Simulation summary

Q: What does r2SCAN+rVV10 give for a freestanding (112)-oriented tetragonal Hf0.5Zr0.5O2 (P42/nmc) thin film with a thickness of 8 cation layers (indexed on a 3.6 × 3.6 × 5.2 Å cell, Hf and Zr in alternate planes, with 2 × (O replaced by 2 F) on each face per 37 Å² cell) (remark: not checked against measurements)?
A: The surface energy (mean of both faces, relative to the crystal and free HF and H2O at 0 K) is -0.47 J/m², the E_form referenced to monoclinic P21/c bulk and free molecular HF and H2O at 0 K is -40.3 meV per cation, the E_rel of the parent crystal (reference: bulk monoclinic P21/c) is 94.9 meV per cation and the magnitude of the vacuum potential step across the slab is 0.01 eV.

Q: What does RPBE//rev-vdW-DF2 give for the (310) surface of CuAl in C2/m (outer planes as cut: Al/Cu/Cu/Al2 at depths of 0.0/0.2/0.5/0.9 Å, axes: 12.1 × 4.1 × 6.9 Å) (remark: not checked against measurements)?
A: The surface energy (at mid-range chemical potentials) is 1.28 J/m².